| formula | functional | result |
|---|---|---|
| hexagonal AlB$_{2}$ (10$\bar{1}$2) on top of tetragonal Nb$_{3}$Si$_{2}$ (100) | r²SCAN+rVV10 | work of separation 3.49 J/m²; minimum interfacial distance 2.04 Å; work function difference (AlB$_{2}$ minus Nb$_{3}$Si$_{2}$) 1.64 eV |
| cubic BaSnO$_{3}$ (100) on top of monoclinic Ba$_{2}$ZnO$_{3}$ (001) | r²SCAN+rVV10 | work of separation 2.41 J/m²; minimum interfacial distance 2.03 Å; potential step due to the interface dipole 1.61 eV |